With HSE06 hybrid DFT, we obtain for Ag on Si's site in diamond cubic Si (space group Fd-3m) (charge -1, spin 1, about C3v symmetry, nucleus: Si with 4 Si at 2.32 to 2.36 Å, 3.82 Å from the atom with the most spin, mean of 3 alike) (remark: the ground state is unsure; the isotropic part lacks core polarization) a smallest-magnitude principal value of the ²⁹Si hyperfine tensor of -4.59 MHz, a median-magnitude eigenvalue of A(²⁹Si) of -4.60 MHz and a largest-magnitude principal value of the ²⁹Si hyperfine tensor of -8.01 MHz.